Simulation summary

Ru₅Sc₄W (P4/mmm) by r2SCAN -> computed band gap 0.00 eV
Hf₄MnN₅ (I4/m) by r2SCAN -> computed band gap 0.00 eV
AsMg₂Rh₅Si₂ (P4/mbm) by r2SCAN -> computed band gap 0.00 eV
BaP₂Se₈Sn (P3̄) by HSE06 -> computed band gap 0.63 eV
C₁₃H₆F₅N (P1̄) by HSE06 -> computed band gap 3.10 eV
CoGaTeO6 (P42nm) by HSE06 -> computed band gap 3.29 eV
NaTlF4 (P3121) by HSE06 -> computed band gap 4.24 eV
Na3SmBr6 (R-3) by GW (G0W0 from r2SCAN) (remark: 4f levels left out) -> computed band gap 7.47 eV
C₆H₅CuN₄O₂S (P2₁/c) by HSE06 -> computed band gap 2.13 eV
InNNi₃ (Pm3̄m) by r2SCAN -> computed band gap 0.00 eV
CaZnPb (P63mc) by HSE06 -> computed band gap 0.00 eV
PS2F (Pnna) by HSE06 -> computed band gap 2.85 eV
Au₄HRb₇ (C2/m) by HSE06 -> computed band gap 0.00 eV
Cd₂GaLiS₄ (I4̄2m) by HSE06 -> computed band gap 3.07 eV
Ag₂MnS₆Sb₂ (C2/m) by HSE06 -> computed band gap 0.00 eV
Li2TaN2F (Pmmn) by HSE06 -> computed band gap 2.76 eV